Computed values

Calculations on the reaction O-H* + SiPh(OMe)3 → O-SiPh(OMe)2* + MeOH (SiPh(OMe)3 = trimethoxy(phenyl)silane) on methylated amorphous SiO2 with 2.8 Si-CH3/nm² and 1.4 OH/nm² (model of SiOCH) (1.45 nm² supercell) with ωB97M-V//r²SCAN+rVV10 (remark: not checked against measurements; one patch of a glass that a learned potential made; the slab may have a lower form) yield a reaction energy (from the separated reactants to the adsorbed products) of -1.09 eV, a reaction energy (from the separated reactants to the separated products) of -0.64 eV, a reaction energy (from the separated reactants to the separated products, with the surface annealed) of -0.82 eV and a desorption energy of the gaseous product of 0.45 eV.

Calculations on the reaction GeCl4 → GeCl3* + Cl* (opening one of the surface's Si-Si bonds) on Si(100)-(2×1):H with one H per dimer atom (1.18 nm² supercell) with HSE06-D3(BJ)//r²SCAN+rVV10 (remark: not checked against measurements) yield a reaction energy (from the separated reactants to the adsorbed products) of -1.07 eV.

With optB88-vdW//rev-vdW-DF2, we obtain for the surface reaction HCO_ads → CO_ads + H_ads on single-crystal Mo(111) (remark: not checked against measurements) a reaction energy (each species adsorbed separately) of -0.56 eV.

With HSE06-D3(BJ)//r²SCAN+rVV10, we obtain for the etch step F2(g) → 2 F (together on its neighbour Si), with the surface's Ge-Si and Si-H parted (the first reaction of F2 near the Ge-Si dimer bond of (*Si)2(*SiH)GeH) on Si0.5Ge0.5(100)-2×1 capped with one H per dimer atom (four-coordinate germanium site, initial bond distances 1.54 Å to hydrogen and 2.40, 2.41 and 2.44 Å to silicon, 1.22 nm² cell) (remark: not checked against measurements; one random arrangement of the alloy; other bonds change too) a reaction energy (from the separated reactants to the product) of -7.31 eV.

With r²SCAN+rVV10//rev-vdW-DF2, we obtain for Al–CH3 bond cleavage in adsorbed Al(CH3) to give adsorbed fragments on Ru(10-15) (remark: this method puts whole depositions too far uphill) a reaction energy (each species adsorbed separately) of -0.42 eV.

Calculations on the surface reaction CH3CH_ads → CH3C_ads + H_ads on single-crystal Rh(111) with r²SCAN+rVV10//rev-vdW-DF2 (remark: not checked against measurements; the slab's lower magnetic state isn't used) yield a reaction energy (each species adsorbed separately) of -0.84 eV.

With optB88-vdW//rev-vdW-DF2, we obtain for the SiHCl(a) → SiCl(a) + H(a) step on the C49-TiSi2(021) slab terminated by Si (bulk cell with a < c < b) (remark: not checked against measurements) a reaction energy (each species adsorbed separately) of -0.36 eV.

Calculations on the reaction [CH2O]* + Hf(MeCp)2Me(OMe) → Me* + [CH2O]Hf(MeCp)2(OMe)* (Hf(MeCp)2Me(OMe) = methoxo(methyl)bis(methylcyclopentadienyl)hafnium) at a full inhibitor layer of trimethoxy(propyl)silane (bound by Si(nPr)(OMe)3 → SiC5H13O2* + CH2O* + ½ H2; 2.0 per nm²) on bare tungsten(110) (1.48 nm² supercell) with rev-vdW-DF2//r²SCAN+rVV10 (remark: not checked against measurements) yield a reaction energy (from the separated reactants to the adsorbed products) of 0.13 eV.